Relaxed structures from a DFT study of interstitial Be at the threading mixed (a+c) dislocation in AlN (P63mc)

They can include metastable forms and reference structures, such as a clean host or a free molecule. Learned potentials proposed many of the starting structures, and made any amorphous part.

The defect in the dipole's cell (Al336BeN336, charge -1, net moment 1 μB), relaxed in r2SCAN:
673
Lattice="18.421 -18.8895 1.8583 18.7425 18.8895 -2.6399 0 0 9.9566" pbc="T T T"
N 21.322 8.983 -1.515
N 22.912 11.654 -1.524
Al 27.487 7.231 -1.408
N 16.747 11.735 -1.414
N 19.859 11.695 -1.387
Al 25.942 9.852 -1.261
Al 13.52 9.931 -1.154
N 18.585 14.421 -1.164
N 21.614 14.375 -1.237
Al 26.066 4.572 -1.063
Al 24.436 7.205 -1.083
N 15.586 14.489 -1.149
Al 15.115 7.205 -0.998
Al 22.883 9.871 -0.986
Al 24.476 12.52 -0.999
Al 23.028 4.522 -0.862
Al 18.26 7.216 -0.879
Al 21.368 7.203 -0.91
Al 16.668 9.92 -0.912
Al 19.796 9.895 -0.868
N 20.434 17.105 -0.913
Al 27.883 2.011 -0.811
Al 16.828 4.52 -0.806
Al 19.95 4.522 -0.783
Al 21.428 12.571 -0.787
Al 15.199 12.673 -0.834
N 17.367 17.168 -0.85
Al 24.821 1.856 -0.723
Al 18.333 12.605 -0.736
Al 34.515 1.009 -0.569
Al 31.392 1.234 -0.642
Al 18.664 1.825 -0.601
Al 21.747 1.823 -0.639
Al 20.144 15.289 -0.509
Al 17.11 15.339 -0.448
N 31.874 4.678 -0.282
Al 18.949 18.02 -0.196
Al 9.444 0.459 -0.068
Al 33.409 3.703 -0.064
N 7.093 4.412 -0.014
Al 6.563 0.783 0.072
Al 3.511 0.872 0.096
Al 13.174 -3.68 0.234
N 28.982 4.634 0.329
N 8.825 7.084 0.283
Al 5.432 3.539 0.4
N 10.388 9.868 0.406
N 10.374 4.269 0.475
N 27.439 7.246 0.471
N 8.733 -4.67 0.647
Al 8.621 3.437 0.604
N 11.963 7.109 0.644
N 25.902 9.88 0.623
Al 11.768 -6.377 0.714
Al 30.504 -6.167 0.672
Al 7.187 6.205 0.691
N 7.183 -7.28 0.805
N 31.05 -4.339 0.819
Al 30.553 3.865 0.752
N 26.052 4.553 0.819
N 24.415 7.209 0.804
N 13.548 9.898 0.765
Al 29.016 6.391 0.891
N 15.134 7.183 0.916
N 22.858 9.888 0.906
N 24.424 12.561 0.888
Al 10.257 -9.026 0.983
Al 10.283 -3.874 1.013
N 13.672 4.413 0.957
N 23.036 4.511 1.03
Al 10.359 6.126 1.032
N 18.27 7.211 1.025
N 21.365 7.203 0.986
Al 27.474 9 1.046
N 16.676 9.925 0.999
N 19.789 9.906 1.032
N 32.736 -1.542 1.069
N 27.929 1.938 1.077
N 16.849 4.497 1.102
N 19.965 4.51 1.117
N 21.391 12.6 1.11
N 15.181 12.672 1.072
Al 8.752 -6.418 1.215
N 5.851 -4.579 1.19
N 24.845 1.83 1.176
Al 11.935 8.97 1.179
N 18.311 12.625 1.17
N 29.57 -0.577 1.298
N 34.52 1.052 1.336
N 31.413 1.374 1.255
N 12.495 1.617 1.324
N 15.593 1.768 1.301
N 18.683 1.806 1.301
N 21.766 1.808 1.261
Al 25.983 6.338 1.302
Al 32.549 -3.401 1.371
N 23.557 -0.893 1.443
N 26.613 -0.821 1.398
Al 27.623 3.728 1.372
Al 13.554 6.262 1.413
Al 24.414 8.981 1.379
Al 13.565 11.719 1.391
N 20.071 15.329 1.39
N 7.808 -1.969 1.512
N 17.414 -0.912 1.546
N 20.488 -0.901 1.489
Al 12.151 3.447 1.534
Al 22.927 6.305 1.538
Al 15.089 9.009 1.477
N 16.998 15.368 1.451
N 4.754 -1.834 1.637
N 11.315 -1.331 1.632
N 14.338 -0.99 1.627
Al 24.607 3.633 1.613
Al 16.715 6.315 1.599
Al 19.838 6.314 1.633
Al 18.228 9.015 1.604
Al 21.338 8.989 1.568
Al 22.924 11.65 1.566
N 22.323 -14.389 1.723
N 19.209 -14.337 1.749
Al 7.406 -3.751 1.748
N 19.207 -3.609 1.72
N 22.281 -3.614 1.668
N 25.368 -3.593 1.666
N 28.463 -3.471 1.654
Al 34.323 -0.774 1.744
Al 15.313 3.589 1.708
Al 21.539 3.614 1.729
Al 16.711 11.731 1.658
Al 19.846 11.687 1.692
N 18.893 18.06 1.7
N 20.912 -6.319 1.838
N 24.028 -6.33 1.844
N 16.154 -3.63 1.849
Al 31.327 -0.556 1.808
N 9.415 0.49 1.795
Al 26.448 0.993 1.815
Al 18.442 3.618 1.761
N 33.385 3.782 1.807
N 16.151 -14.272 1.911
N 20.924 -11.69 1.87
N 24.069 -11.742 1.918
N 19.416 -8.995 1.946
N 22.53 -9.027 1.905
N 17.826 -6.308 1.944
Al 20.262 0.911 1.94
Al 23.349 0.92 1.884
Al 29.553 1.306 1.873
Al 18.51 14.393 1.922
Al 21.582 14.356 1.85
Al 15.34 14.476 1.895
Al 18.858 -17.97 2.002
N 17.829 -11.647 1.98
N 25.673 -9.044 2.012
N 27.184 -6.299 1.98
Al 4.433 -3.643 2.017
Al 28.239 -1.675 2.027
N 6.571 0.821 1.961
Al 14.118 0.84 2.002
N 3.528 0.9 1.995
Al 17.181 0.904 1.972
N 16.335 -8.981 2.129
N 13.146 -3.756 2.1
Al 22.064 -1.798 2.123
Al 25.148 -1.767 2.086
Al 33.029 1.998 2.071
Al 20.734 -15.295 2.238
N 14.77 -6.341 2.18
Al 18.99 -1.799 2.177
Al 11.174 0.528 2.177
Al 17.322 17.131 2.221
Al 20.396 17.079 2.163
Al 17.666 -15.252 2.329
N 14.767 -11.609 2.258
Al 20.773 -4.508 2.333
Al 23.865 -4.503 2.312
Al 27.015 -4.427 2.338
Al 15.93 -1.821 2.269
Al 9.488 -1.477 2.34
Al 6.362 -1.014 2.301
N 5.454 3.572 2.307
Al 22.467 -12.618 2.424
Al 22.481 -7.216 2.449
Al 17.717 -4.506 2.432
Al 12.892 -1.967 2.394
Al 3.274 -0.92 2.379
Al 19.368 -12.581 2.461
Al 20.97 -9.905 2.498
Al 24.089 -9.934 2.528
N 13.264 -8.976 2.453
Al 19.387 -7.202 2.503
Al 25.617 -7.203 2.523
N 30.417 -6.352 2.532
N 8.638 3.442 2.496
N 30.422 3.734 2.52
Al 17.891 -9.882 2.617
N 11.715 -6.345 2.592
Al 14.709 -4.553 2.647
N 7.21 6.217 2.6
Al 16.313 -12.539 2.657
N 11.725 -11.602 2.675
Al 27.229 -9.963 2.712
Al 16.335 -7.205 2.685
Al 8.198 1.601 2.659
Al 5.121 1.745 2.678
Al 2.042 1.804 2.698
Al 28.757 -7.183 2.809
Al 30.533 -4.405 2.816
N 10.152 -3.66 2.783
Al 31.964 4.615 2.832
N 28.955 6.364 2.771
Al 14.836 -9.858 2.885
N 10.206 -8.999 2.864
N 27.425 8.978 2.929
Al 13.294 -7.213 3.013
N 10.412 6.123 2.956
Al 13.295 -12.487 3.052
N 8.695 -6.362 3.094
Al 11.707 -4.558 3.11
Al 7.096 4.376 3.051
N 11.963 8.959 3.101
N 32.315 -3.405 3.22
N 27.524 3.663 3.239
N 25.929 6.309 3.189
Al 11.787 -9.861 3.273
N 13.582 6.247 3.324
Al 8.792 7.079 3.348
N 24.376 8.966 3.267
N 13.561 11.779 3.288
N 12.136 3.453 3.427
Al 29.087 4.615 3.445
N 22.887 6.284 3.432
N 15.099 9.022 3.388
Al 10.266 -7.254 3.459
N 24.543 3.597 3.504
N 16.71 6.306 3.504
N 19.813 6.3 3.533
N 18.224 9.02 3.507
N 21.319 8.985 3.464
Al 10.338 9.876 3.492
N 22.907 11.656 3.455
N 7.3 -3.663 3.613
N 34.255 -0.765 3.63
N 15.292 3.567 3.615
N 21.492 3.586 3.628
Al 10.412 4.301 3.56
Al 27.485 7.231 3.57
N 19.848 11.701 3.592
N 16.718 11.763 3.57
N 31.317 -0.58 3.684
N 26.401 0.958 3.715
N 18.408 3.594 3.665
Al 11.943 7.133 3.704
Al 25.941 9.852 3.717
N 21.596 14.377 3.742
Al 8.85 -4.628 3.767
N 20.216 0.879 3.841
N 23.298 0.887 3.784
N 29.519 1.268 3.763
Al 13.494 9.952 3.836
N 18.532 14.422 3.819
N 15.367 14.552 3.828
N 18.873 -17.939 3.903
Al 7.229 -7.263 3.903
N 4.356 -3.595 3.907
N 28.195 -1.694 3.935
N 14.091 0.804 3.897
N 17.145 0.87 3.871
Al 26.066 4.571 3.915
Al 24.435 7.205 3.895
N 22.016 -1.83 4.023
N 25.099 -1.797 3.988
N 33.016 2.035 3.952
Al 13.648 4.462 4.019
Al 15.109 7.211 3.982
Al 22.881 9.871 3.992
Al 24.473 12.52 3.98
N 20.75 -15.269 4.14
N 18.944 -1.833 4.075
Al 32.651 -1.717 4.131
N 11.154 0.556 4.051
Al 23.028 4.521 4.116
Al 18.257 7.221 4.099
Al 21.366 7.204 4.069
Al 16.656 9.933 4.064
Al 19.792 9.898 4.111
Al 15.148 12.691 4.14
N 20.423 17.105 4.063
N 17.35 17.173 4.121
N 17.671 -15.221 4.223
N 20.728 -4.535 4.23
N 23.813 -4.533 4.214
N 26.908 -4.485 4.242
N 15.886 -1.861 4.164
N 9.431 -1.374 4.24
N 6.302 -0.958 4.202
Al 27.886 2.004 4.166
Al 16.827 4.522 4.173
Al 19.949 4.524 4.195
Al 21.422 12.571 4.193
N 22.475 -12.599 4.326
Al 5.857 -4.6 4.29
N 17.667 -4.537 4.324
N 12.871 -2.023 4.272
N 3.215 -0.872 4.277
Al 31.389 1.205 4.329
Al 21.747 1.824 4.339
Al 24.823 1.851 4.254
Al 18.32 12.606 4.251
N 19.365 -12.563 4.356
N 20.958 -9.902 4.397
N 24.089 -9.937 4.434
N 19.353 -7.215 4.398
N 22.455 -7.231 4.352
N 25.593 -7.232 4.434
Al 29.561 -0.561 4.401
Al 34.49 0.981 4.398
Al 12.497 1.687 4.394
Al 15.578 1.801 4.377
Al 18.663 1.826 4.378
N 16.296 -12.516 4.542
N 17.866 -9.877 4.508
N 14.642 -4.59 4.53
Al 23.542 -0.875 4.522
Al 26.606 -0.806 4.469
N 8.147 1.666 4.549
Al 17.035 15.348 4.496
Al 20.119 15.291 4.466
Al 17.384 -17.029 4.629
N 27.241 -9.988 4.631
N 16.287 -7.219 4.573
N 29.97 -4.48 4.643
Al 7.752 -2.043 4.613
Al 17.4 -0.888 4.625
Al 20.47 -0.884 4.568
N 1.996 1.847 4.597
N 5.079 1.793 4.577
N 28.717 -7.24 4.703
Al 22.26 -3.598 4.745
Al 25.341 -3.571 4.734
Al 28.42 -3.485 4.745
Al 4.718 -1.865 4.716
Al 11.287 -1.208 4.728
Al 14.326 -0.946 4.703
N 31.881 4.679 4.697
Al 19.245 -14.371 4.833
Al 22.343 -14.417 4.798
N 14.796 -9.862 4.77
Al 19.195 -3.593 4.801
Al 18.94 18.018 4.781
N 13.252 -12.495 4.929
Al 20.938 -11.701 4.949
N 13.234 -7.241 4.896
Al 20.904 -6.306 4.916
Al 24.005 -6.311 4.917
Al 16.154 -3.605 4.936
Al 9.444 0.46 4.911
Al 33.409 3.692 4.912
Al 16.209 -14.313 5.003
Al 24.064 -11.752 4.987
Al 19.428 -8.993 5.028
Al 22.525 -9.022 4.98
Al 17.832 -6.295 5.028
Al 27.128 -6.258 5.037
N 11.619 -4.638 4.977
N 7.095 4.415 4.966
Al 17.864 -11.662 5.067
Al 25.652 -9.036 5.076
Al 6.562 0.783 5.05
Al 3.507 0.872 5.075
N 11.739 -9.881 5.153
Al 16.363 -8.979 5.218
Al 13.173 -3.681 5.213
N 10.207 -7.284 5.338
Al 14.791 -6.322 5.275
Al 30.268 -6.221 5.293
N 28.983 4.637 5.306
N 8.827 7.095 5.267
Al 14.823 -11.629 5.352
Al 5.432 3.541 5.379
N 27.439 7.247 5.45
N 10.383 9.906 5.411
Al 13.308 -8.989 5.548
N 10.376 4.273 5.455
N 8.729 -4.67 5.626
Al 8.622 3.44 5.584
N 11.963 7.124 5.622
N 25.902 9.879 5.602
Al 11.767 -6.377 5.693
Al 30.556 3.868 5.72
Al 7.189 6.21 5.672
N 13.515 9.972 5.748
Al 11.784 -11.63 5.774
N 7.18 -7.279 5.783
N 26.05 4.557 5.796
N 24.414 7.21 5.782
N 13.671 4.419 5.935
Al 29.018 6.393 5.869
N 15.123 7.203 5.893
N 22.857 9.888 5.884
N 24.425 12.56 5.867
Al 10.256 -9.026 5.961
Al 10.281 -3.875 5.991
N 23.033 4.513 6.008
Al 10.361 6.134 6.011
N 18.267 7.215 6.002
N 21.364 7.204 5.964
Al 27.474 9.001 6.025
N 16.669 9.935 5.97
N 19.786 9.907 6.01
N 32.697 -1.566 6.059
N 27.927 1.946 6.054
N 16.845 4.503 6.08
N 19.963 4.512 6.095
N 21.391 12.599 6.089
N 15.173 12.717 6.051
Al 8.751 -6.418 6.194
N 5.844 -4.578 6.169
N 31.41 1.376 6.226
N 21.763 1.81 6.238
N 24.838 1.836 6.152
Al 11.932 8.99 6.159
N 18.308 12.628 6.154
N 29.551 -0.562 6.284
N 34.509 1.057 6.301
N 12.494 1.62 6.302
N 15.592 1.771 6.279
N 18.681 1.809 6.279
Al 27.623 3.735 6.348
Al 25.983 6.34 6.28
Al 13.487 11.84 6.328
N 23.547 -0.888 6.42
N 26.588 -0.805 6.361
Al 13.552 6.27 6.392
Al 15.072 9.041 6.447
Al 24.413 8.981 6.357
N 20.089 15.332 6.361
N 17.05 15.389 6.391
N 17.336 -16.994 6.525
N 7.806 -1.969 6.491
N 17.413 -0.911 6.525
N 20.483 -0.899 6.467
Al 12.152 3.451 6.511
Al 22.926 6.307 6.516
Al 21.337 8.99 6.546
Al 22.925 11.649 6.544
N 22.268 -3.612 6.646
N 25.328 -3.581 6.641
N 28.299 -3.412 6.619
Al 32.416 -3.327 6.6
N 4.749 -1.834 6.615
N 11.314 -1.329 6.61
N 14.337 -0.989 6.605
Al 24.604 3.637 6.59
Al 16.709 6.324 6.575
Al 19.835 6.316 6.611
Al 18.223 9.019 6.581
Al 16.699 11.732 6.634
N 22.322 -14.389 6.701
N 19.206 -14.34 6.728
Al 7.401 -3.75 6.726
N 19.202 -3.609 6.699
Al 34.312 -0.766 6.699
Al 15.312 3.592 6.687
Al 18.439 3.621 6.739
Al 21.537 3.616 6.707
Al 19.845 11.685 6.672
N 18.911 18.065 6.678
N 20.923 -11.691 6.849
N 20.909 -6.319 6.817
N 24.02 -6.326 6.825
N 16.153 -3.63 6.828
Al 31.31 -0.537 6.782
N 9.415 0.491 6.773
Al 26.439 1.007 6.787
N 33.385 3.78 6.785
Al 21.592 14.356 6.827
N 16.15 -14.276 6.889
N 24.07 -11.741 6.897
N 19.415 -8.996 6.924
N 22.529 -9.027 6.884
N 17.824 -6.308 6.923
N 6.57 0.822 6.94
Al 20.259 0.912 6.919
Al 23.345 0.924 6.862
Al 29.555 1.335 6.855
Al 18.538 14.4 6.891
Al 15.483 14.482 6.931
Al 18.849 -17.974 6.981
N 17.828 -11.649 6.958
N 25.673 -9.038 6.989
N 27.155 -6.264 6.954
Al 4.423 -3.643 6.994
Al 28.189 -1.604 7.011
Al 14.118 0.842 6.98
N 3.526 0.9 6.973
Al 17.18 0.905 6.95
N 16.335 -8.981 7.107
Al 29.902 -4.241 7.122
N 13.146 -3.756 7.078
Al 22.057 -1.796 7.102
Al 25.131 -1.755 7.064
Al 33.028 1.998 7.051
Al 20.409 17.079 7.141
Al 20.732 -15.296 7.216
N 14.768 -11.609 7.236
N 14.77 -6.341 7.159
N 30.31 -6.148 7.244
Al 15.929 -1.82 7.247
Al 18.987 -1.798 7.155
Al 11.174 0.529 7.155
Al 17.349 17.14 7.199
Al 17.662 -15.26 7.306
Al 20.766 -4.508 7.312
Al 23.842 -4.501 7.294
Al 26.914 -4.42 7.34
Al 9.488 -1.476 7.317
Al 6.359 -1.014 7.278
N 5.455 3.575 7.286
Al 19.368 -12.583 7.439
Al 22.467 -12.618 7.403
N 13.265 -8.976 7.431
Al 22.478 -7.217 7.429
Al 17.715 -4.506 7.411
Al 12.891 -1.967 7.372
Al 3.268 -0.92 7.356
Al 20.97 -9.906 7.476
Al 24.09 -9.932 7.505
Al 19.386 -7.203 7.481
Al 25.614 -7.201 7.503
N 8.639 3.445 7.475
N 30.421 3.729 7.489
Al 16.313 -12.543 7.634
Al 17.891 -9.883 7.595
N 11.716 -6.345 7.571
Al 14.708 -4.552 7.626
Al 8.197 1.603 7.637
N 7.218 6.228 7.58
N 11.726 -11.602 7.653
Al 27.229 -9.946 7.702
Al 16.334 -7.205 7.664
Al 5.12 1.747 7.656
Al 2.039 1.805 7.676
N 28.956 6.362 7.749
N 10.206 -9 7.842
Al 28.775 -7.106 7.757
N 10.153 -3.66 7.76
Al 31.962 4.612 7.807
Al 14.837 -9.858 7.863
N 10.416 6.13 7.932
N 27.426 8.978 7.908
Al 13.297 -12.487 8.03
Al 13.294 -7.214 7.991
Al 7.098 4.381 8.029
N 8.696 -6.363 8.072
Al 11.707 -4.559 8.088
N 11.98 8.963 8.074
N 27.525 3.668 8.215
N 25.929 6.31 8.167
N 24.377 8.965 8.245
Al 11.788 -9.861 8.251
N 13.584 6.248 8.302
Al 8.803 7.096 8.325
N 13.611 11.757 8.258
Al 10.267 -7.254 8.437
N 12.136 3.455 8.404
Al 29.09 4.613 8.424
N 22.888 6.284 8.41
N 15.116 9.01 8.356
N 32.473 -3.301 8.49
N 24.542 3.6 8.482
Al 10.412 4.304 8.536
N 16.714 6.301 8.48
N 19.816 6.298 8.511
N 18.233 9.011 8.484
Al 10.387 9.933 8.456
N 7.303 -3.663 8.59
N 34.317 -0.71 8.589
N 15.292 3.567 8.593
N 18.409 3.593 8.643
N 21.492 3.586 8.606
Al 8.852 -4.628 8.744
N 31.336 -0.543 8.656
N 26.395 0.971 8.69
N 29.526 1.294 8.746
Al 11.945 7.136 8.683
N 17.145 0.87 8.849
N 20.216 0.879 8.819
N 23.298 0.888 8.763
N 18.868 -17.94 8.881
Al 7.23 -7.263 8.881
N 4.363 -3.595 8.883
N 28.176 -1.621 8.903
N 14.091 0.804 8.875
N 33.027 2.046 8.936
N 22.019 -1.83 9.002
N 25.106 -1.791 8.968
N 11.155 0.557 9.029
Al 13.648 4.462 8.996
N 20.75 -15.268 9.118
N 15.886 -1.861 9.142
N 18.945 -1.833 9.053
N 17.669 -15.221 9.199
N 20.737 -4.534 9.21
N 23.841 -4.526 9.197
N 26.981 -4.453 9.241
Be 31.041 -3.805 9.249
N 12.872 -2.023 9.25
Al 32.747 -1.559 9.153
N 9.432 -1.374 9.218
N 6.306 -0.958 9.18
N 19.366 -12.563 9.335
N 22.479 -12.596 9.305
N 22.47 -7.227 9.332
Al 5.861 -4.601 9.268
N 17.67 -4.536 9.303
N 3.222 -0.872 9.254
N 20.962 -9.899 9.375
N 24.101 -9.928 9.413
N 19.358 -7.214 9.377
N 25.638 -7.214 9.417
Al 29.57 -0.534 9.374
Al 12.497 1.688 9.372
Al 15.578 1.801 9.355
N 16.297 -12.516 9.52
N 17.868 -9.876 9.487
N 14.644 -4.59 9.509
Al 20.473 -0.884 9.547
Al 23.544 -0.874 9.502
Al 26.597 -0.782 9.465
N 8.148 1.666 9.527
Al 17.378 -17.029 9.603
N 27.268 -9.949 9.615
N 16.289 -7.219 9.552
Al 7.755 -2.044 9.59
Al 17.401 -0.888 9.603
N 2.002 1.849 9.574
N 5.082 1.793 9.554
N 14.797 -9.863 9.748
N 28.883 -7.086 9.7
Al 22.274 -3.597 9.725
Al 25.372 -3.56 9.73
Al 28.514 -3.399 9.698
Al 4.723 -1.865 9.693
Al 11.287 -1.208 9.706
Al 14.327 -0.946 9.681
Al 19.244 -14.371 9.81
Al 22.344 -14.415 9.776
Al 19.2 -3.593 9.78
N 13.253 -12.496 9.908
Al 20.94 -11.7 9.928
N 13.235 -7.241 9.874
Al 20.911 -6.306 9.895
Al 24.026 -6.307 9.896
Al 16.156 -3.605 9.914
Al 16.208 -14.313 9.981
Al 17.865 -11.662 10.045
Al 24.068 -11.745 9.966
Al 19.43 -8.992 10.006
Al 22.531 -9.019 9.959
Al 17.834 -6.296 10.006
Al 27.189 -6.234 10.033
N 11.62 -4.638 9.955
N 11.74 -9.881 10.132
Al 25.664 -9.023 10.061
Al 16.364 -8.979 10.197
Al 14.823 -11.63 10.33
N 10.208 -7.284 10.316
Al 14.793 -6.322 10.254
Al 13.309 -8.989 10.526
Al 11.785 -11.63 10.752
N 17.351 -16.98 11.502
